Computed values

| Crystal | System | Functional | Remark | Shortest lattice parameter of the pseudocubic cell [Å] | Intermediate-length cell edge in the pseudocubic setting [Å] | Largest pseudocubic lattice parameter [Å] |
|---|---|---|---|---|---|---|
| lanthanum and tantalum co-doped HfO₂, monoclinic P21/c polymorph, 12.5% and 12.5% of cation sites respectively | stress-free, one quasi-random Hf24La4Ta4O64 cell | GGA-PBEsol | not checked against measurements | 5.154 | 5.247 | 5.304 |
| antipolar orthorhombic (Pbca) HfO2 with Al on 6.25% of the cation sites, Y on 6.25% of the cation sites and compensating vacancies on 3.12% of the O sites | stress-free, one quasi-random Hf28Al2Y2O62 cell | GGA-PBEsol | not checked against measurements | 5.011 | 5.049 | 5.197 |
| t-HfO₂ (space group P42/nmc) with 12.5% Mo on the cation sublattice and 6.25% compensating cation vacancies per cation site | stress-free, one quasi-random Hf26Mo4O64 cell | HSE | not checked against measurements; the tetragonal cell is distorted, and is tetragonal only on average | 5.053 | 5.076 | 5.288 |
| P21/c HfO₂ with 3.12% of the cations replaced by Mg, charge-balanced by O vacancies at 1.56% site concentration | clamped to the polar phase's (111) plane at -2% biaxial strain, in its own lowest orientation, one quasi-random Hf31MgO63 cell | GGA-PBEsol | not checked against measurements; the monoclinic phase is strongly distorted | 5.019 | 5.138 | 5.333 |
| ZrO₂, tetragonal, S.G. P42/nmc, 6.25% of cation sites occupied by Ge | clamped to the polar phase's (111) plane at +2% biaxial strain, in its own lowest orientation, one quasi-random Zr30Ge2O64 cell | GGA-PBEsol | not checked against measurements; the tetragonal cell is distorted, and is tetragonal only on average | 5.078 | 5.111 | 5.231 |
| monoclinic (P21/c) Hf0.5Zr0.5O2 | clamped to the polar phase's (011) plane at -2% biaxial strain, in its own lowest orientation, one quasi-random Hf16Zr16O64 cell | r²SCAN | not checked against measurements | 5.145 | 5.161 | 5.401 |
| antipolar orthorhombic (Pbca) Hf0.5Zr0.5O2 with Al on 6.25% of the cation sites, Y on 6.25% of the cation sites and compensating vacancies on 3.12% of the O sites | stress-free, one quasi-random Hf14Zr14Al2Y2O62 cell | r²SCAN | not checked against measurements | 5.045 | 5.078 | 5.228 |
| Ti-doped monoclinic ZrO₂ (P21/c) with 6.25% of cation sites substituted | clamped to the polar phase's (001) plane at -2% biaxial strain, in its own lowest orientation, one quasi-random Zr30Ti2O64 cell | r2SCAN+rVV10 | not checked against measurements | 4.940 | 5.159 | 5.342 |